With MS-B86bl, we obtain for tetragonal CoPt₂Ni₉ in P4/mmm, No. 123 (remark: doubtful: it includes the strain energy of another functional's geometry) an E_form of -0.1 eV/atom. Calculations on triclinic Sn₄SiCGe₄ in P1, No. 1 with GAM yield a theoretical band gap of 0.0 eV. With PBEsol, we obtain for trigonal CdPtF₆ in P-31c, No. 163 (remark: without LO-TO splitting) a maximum zone-center phonon frequency (no LO-TO splitting) of 625 cm-1. Calculations on tetragonal La₂Ru₃CoIn₄ in P-4m2, No. 115 with PET-OMat-S (machine-learned potential) yield an E_form of 0.0 eV/atom.